Within r²SCAN, the (520) facet of calcium platinum silicide (CaPtSi) (P2₁3) is found to have a surface energy of 1.3 J/m². Within r²SCAN, the intermetallic Nb₆GaSn (211) surface (Pm3̄) is found to have a surface energy of 1.9 J/m². The (01-12) surface of Ti2V4O9 (P-3c1) was studied in r²SCAN, where its surface energy equals 1.4 J/m². Within r²SCAN, the (011) surface of SrLuCuSe3 (Cmcm) is found to have a surface energy of 0.5 J/m². The (100) facet of sodium palladium phosphide (Na₃Pd₂₀P₆) (Fm3̄m) was studied in r²SCAN, where its surface energy equals 1.4 J/m². the intermetallic Sc₅ZrCo₄ (001) surface (P4/mmm) was studied in r²SCAN, where its surface energy equals 1.0 J/m². the Mg₇Hg₄Zn₄GeS₁₆ (100) surface (I4̄) was studied in r²SCAN, where its surface energy equals 0.5 J/m². The (0001) facet of zirconium oxide (Zr₂O) (P312) was studied in r2SCAN+rVV10, where its surface energy equals 1.9 J/m². the PdH₆C₄O₄ (100) surface (P2₁/m) was studied in r2SCAN+rVV10, where its surface energy equals 0.1 J/m². The (113̄) facet of calcium magnesium iridium oxide (Ca₂MgIrO₆) (P2₁/c) was studied in r²SCAN, where its surface energy equals 1.4 J/m². Within r²SCAN, the Cd₂SeS (103) surface (I4̄2d) is found to have a surface energy of 0.6 J/m². Within r²SCAN, the scheelite-type KTcO₄ (101) surface is found to have a surface energy of 0.2 J/m². Within r²SCAN, the (111) facet of barium copper silicide (BaCu₃Si₂) (Cmcm) is found to have a surface energy of 0.8 J/m². Within r2SCAN+rVV10, the Cd₃TeS₂ (101) surface (Cc) is found to have a surface energy of 0.5 J/m². Within r2SCAN+rVV10, the intermetallic HgSnBi₂ (011) surface (Pmmn) is found to have a surface energy of 0.5 J/m². the cubic InN (111) surface was studied in r²SCAN, where its surface energy equals 2.2 J/m². Within r2SCAN+rVV10, the (132) surface of ScPt2Si (Cmcm) is found to have a surface energy of 2.1 J/m². the intermetallic NbCoRu (211) surface (Imma) was studied in r²SCAN, where its surface energy equals 2.6 J/m². Within r²SCAN, the intermetallic Nb₃Mo (102) surface (P4/mmm) is found to have a surface energy of 2.5 J/m². the Sc₅Sb₄Se (010) surface (Immm) was studied in r2SCAN+rVV10, where its surface energy equals 0.7 J/m². The (010) surface of Ho2PSe (Pmmn) was studied in r²SCAN, where its surface energy equals 0.7 J/m². Within r2SCAN+rVV10, the (111) surface of AlTeI (P21/c) is found to have a surface energy of 0.2 J/m². The (221) facet of actinium aluminum sulfide (Ac₃AlS₆) (Cmc2₁) was studied in r2SCAN+rVV10, where its surface energy equals 0.7 J/m². Within r²SCAN, the (112) facet of gadolinium telluride (GdTe₂) (P4/nmm) is found to have a surface energy of 0.4 J/m².